Computed values

When hexagonal HfB2 is calculated with WC, the electronic density of states near the Fermi level (within about 0.2 eV) is 0.094 states/eV per atom. We ran HSE on tetragonal Ir1 Ni1 Pd1 Ta1 [I-4m2, no. 119] and found that its electronic density of states near the Fermi level (within about 0.2 eV) is 0.406 states/eV per atom and its average vF is 5.161 10⁵ m/s.